[SevenNet-0 (machine-learned potential)] paraelectric lithium metaniobate [R-3c, rhombohedral], -4.5% biaxial strain in (0001), no Poisson relaxation: energy relative to the unstrained cell = 49.53 meV/atom, mean in-plane stress, positive in tension = -17.97 GPa
[PET-OMat-S (machine-learned potential)] PbIrPAs [P3m1], +2% biaxial strain in the (0001) plane, other dimensions held: energy relative to the unstrained cell = 5.071 meV/atom, mean in-plane stress, positive in tension = 1.628 GPa